Simulation summary

According to r²SCAN+rVV10, the reaction Y-O-H* + ZnEt2 → Y-O-ZnEt* + C2H6 (next cycle's ligand exchange; following O-H* + YCp3 → O-Y(C5H5)2* + CpH and then O-Y(C5H5)2* + H2O → O-Y(C5H5)(OH)* + CpH and then O-Y(C5H5)(OH)* + H2O → O-Y(OH)2* + CpH; the grafted Y is bonded to three O and one OH of the surface) on hydroxylated α-cristobalite SiO2(101) (single silanols, 4.9 OH/nm²) (1.63 nm² supercell) (remark: a surface group had already gained or lost an atom, unlike in the equation; the reference surface relaxed to a lower form; the starting fragment isn't quite the equation's) has a position of the slab's highest filled level on the vacuum scale following the reaction and release of any volatile product of -6.41 eV, a slab LUMO energy relative to vacuum after the reaction step (any gaseous product removed) of -1.45 eV and a difference in surface-normal dipole per cell, reacted surface without any gaseous product minus the step's starting surface (positive towards the vacuum) of -0.20 e Å.